Simulation summary

Task: estimate the r²SCAN+rVV10 result for magnesium-doped wurtzite ZnS (33.3% of cation sites) (zero pressure, one Zn32Mg16S48 SQS).
Answer: density (ρ) 3.411 g/cm^3, effective polar phonon frequency perpendicular to c 301 cm-1 and effective frequency of polar phonons polarised along c 295 cm-1

Q: What does PBEsol give for randomly placed Sb atoms on W sites in W [Im-3m] (12.0 per 100 lattice sites)?
A: The D_calc is 18.3 g/cm^3 and the volume change relative to the perfect crystal with the same number of lattice sites (uncertainty at least 0.5 percentage points) is 3.2 %.

Task: estimate the PBEsol result for randomly placed W atoms on Ni sites in NiSi [Pnma] (6.2 per 100 lattice sites, or 12% of the Ni sites) (remark: a cell changed shape, which a film might not allow).
Answer: D_calc 6.92 g/cm^3 and volume change relative to the perfect crystal with the same number of lattice sites (uncertainty at least 0.5 percentage points) 3.8 %

Q: What does rev-vdW-DF2 give for solid Sr(C13H25N2)2 (C13H25N2 has SMILES CC(=CC(C)=NC(C)(C)C)[N-]C(C)(C)C) (molecular solid, space group: P21/c, formula units per primitive cell: 4)?
A: The D_calc is 1.193 g/cm^3 and the unique-axis lattice constant is 11.408 Å.

Q: What does rev-vdW-DF2 give for solid Fe(C17H31Si)2 (C17H31Si has SMILES CC(C)[Si]([C-]1C=CC(C)(C)C=C1)(C(C)C)C(C)C) (molecular solid, space group: P-1, formula units per primitive cell: 2)?
A: The D_calc is 1.168 g/cm^3.

Q: What does rev-vdW-DF2 give for solid Cr(C4H6)(CO)4 (C4H6 has SMILES C=CC=C) (molecular crystal, space group P-1, 2 formula units per primitive cell)?
A: The D_calc is 1.678 g/cm^3 and the lowest optical phonon frequency at Γ is 41 cm-1.

Q: What does r²SCAN+rVV10 give for t-phase Hf0.5Zr0.5O2 (space group P42/nmc) with 9.38 cation% La and 9.38 cation% P (zero pressure, one Hf13Zr13La3P3O64 SQS) (remark: the tetragonal cell is distorted, and is tetragonal only on average)?
A: The density (ρ) is 7.591 g/cm^3 and the effective phonon frequency of the polar modes is 241 cm-1.

Q: What does PBEsol give for antisite disorder in Al3Zr [Pm-3m] (long-range order parameter 0.00, where 1 is ordered and 0 random) (remark: the lattice partly rebuilt itself on relaxing; a cell changed shape, which a film might not allow)?
A: The D_calc is 4.01 g/cm^3 and the volume change relative to the perfect crystal with the same number of lattice sites (uncertainty at least 0.5 percentage points) is 5.4 %.

Q: What does rev-vdW-DF2 give for solid Ru(C20H28) (C20H28 has SMILES CC(C)(C)C([c-]1cccc1)C([c-]1cccc1)C(C)(C)C) (molecular crystal, orthorhombic, Pbca, Z = 8)?
A: The D_calc is 1.519 g/cm^3, the length of the shortest crystallographic axis is 8.595 Å, the second largest of the lattice parameters a, b and c is 15.286 Å and the largest lattice constant is 24.597 Å.

Q: What does r²SCAN+rVV10 give for N,H-codoped monoclinic ZrO2 (P21/c) with N on 1.56% and H on 1.56% of anion sites (Zr32O62NH periodic cell, no epitaxial constraint, relaxed lattice)?
A: The density (ρ) is 5.805 g/cm^3 and the effective phonon frequency of the polar modes is 355 cm-1.

Q: What does r²SCAN+rVV10 give for Y/W co-substituted Pca2₁ Hf0.5Zr0.5O2 (Y on 6.25% of cation sites, W on 3.12% of cation sites) (zero pressure, one Zr15Hf14Y2WO64 SQS)?
A: The density (ρ) is 8.073 g/cm^3 and the effective phonon frequency of the polar modes is 302 cm-1.

Task: estimate the PBEsol result for randomly placed interstitial C atoms in TiSi (titanium monosilicide) [Pnma] (6.2 for every 100 atomic sites of the perfect crystal) (remark: the interstitials may not be on their most stable site).
Answer: D_calc 4.32 g/cm^3 and volume change relative to the perfect crystal with the same number of lattice sites (uncertainty at least 0.5 percentage points) 2.6 %

Task: estimate the rev-vdW-DF2 result for solid ZnBr2 (framework structure, space group I41/acd, 16 formula units per primitive cell).
Answer: D_calc 4.280 g/cm^3, lattice constant a 11.268 Å, lattice constant c 22.019 Å and lowest optical phonon frequency at Γ 31 cm-1

Task: estimate the rev-vdW-DF2 result for solid Mn(C13H9)(CO)3 (C13H9 has SMILES c1ccc2c(c1)cc1cccc[c-]12) (molecular P212121 phase with a 8-formula-unit primitive cell).
Answer: D_calc 1.567 g/cm^3, length of the shortest crystallographic axis 8.626 Å, second largest of the lattice parameters a, b and c 10.128 Å and largest lattice constant 29.516 Å

Task: estimate the PBEsol result for randomly placed W atoms on Rh sites in RhAl (rhodium aluminide) [Pm-3m] (12% of Rh sites, equivalent to 6.1 per 100 total lattice sites).
Answer: D_calc 8.66 g/cm^3 and volume change relative to the perfect crystal with the same number of lattice sites (uncertainty at least 0.5 percentage points) 2.2 %

Q: What does rev-vdW-DF2 give for solid Mg(thf)(C5H5)2 (molecular solid, space group: C2/c, formula units per primitive cell: 2)?
A: The D_calc is 1.282 g/cm^3, the unique-axis lattice constant is 9.633 Å and the lowest optical phonon frequency at Γ is 39 cm-1.

Task: estimate the PBEsol result for randomly placed Mg atoms on Al sites in Al3Sc [Pm-3m] (2.9 per 100 lattice sites, or 4% of the Al sites).
Answer: D_calc 3.06 g/cm^3 and volume change relative to the perfect crystal with the same number of lattice sites (uncertainty at least 0.5 percentage points) 0.7 %

Q: What does PBEsol give for randomly placed Mg atoms on Cu sites in Cu (copper) [Fm-3m] (12.0 for every 100 atomic sites of the perfect crystal)?
A: The D_calc is 8.13 g/cm^3 and the volume change relative to the perfect crystal with the same number of lattice sites (uncertainty at least 0.5 percentage points) is 6.6 %.

Q: What does PBEsol give for randomly placed Ni atoms on Al sites in Al3Ni5 [Cmmm] (starting from ferromagnetic order, with defects on 17% of aluminum positions, or 6.2 out of 100 sites in the crystal)?
A: The D_calc is 7.29 g/cm^3 and the volume change relative to the perfect crystal with the same number of lattice sites (uncertainty at least 0.5 percentage points) is -1.4 %.

Task: estimate the rev-vdW-DF2 result for solid Ga(iPr-guan)2H (molecular crystal, space group P21/c, 4 formula units per primitive cell, hypothetical packing copied from the Al analogue).
Answer: D_calc 1.225 g/cm^3 and unique-axis lattice constant 9.023 Å

Q: What does PBEsol give for randomly placed C atoms on Ru sites in RuSi [Pm-3m] (6.1 per 100 lattice sites, or 12% of the Ru sites) (remark: the lattice partly rebuilt itself on relaxing)?
A: The D_calc is 7.86 g/cm^3 and the volume change relative to the perfect crystal with the same number of lattice sites (uncertainty at least 0.5 percentage points) is 0.9 %.

Task: estimate the PBEsol result for randomly placed F atoms on Mo sites in Mo (molybdenum) [Im-3m] (6.0 for every 100 atomic sites of the perfect crystal) (remark: many defects may have changed form on relaxing).
Answer: D_calc 10.0 g/cm^3 and volume change relative to the perfect crystal with the same number of lattice sites (uncertainty at least 0.5 percentage points) -0.7 %

Q: What does r²SCAN+rVV10 give for wurtzite Al0.67Sc0.33N with Ca on 8.33% of the cation sites and Ti on 8.33% of the cation sites (stress-free, one quasi-random Al24Sc16Ti4Ca4N48 cell)?
A: The density (ρ) is 3.412 g/cm^3, the effective polar phonon frequency perpendicular to c is 578 cm-1 and the effective frequency of polar phonons polarised along c is 446 cm-1.

Q: What does rev-vdW-DF2 give for solid Tb(C5H4SiMe3)3 (C5H4SiMe3 has SMILES C[Si](C)(C)c1cc[cH-]c1) (molecular crystal, orthorhombic, Pbca, Z = 8)?
A: The D_calc is 1.473 g/cm^3, the length of the shortest crystallographic axis is 8.158 Å, the second largest of the lattice parameters a, b and c is 21.976 Å and the largest lattice constant is 28.708 Å.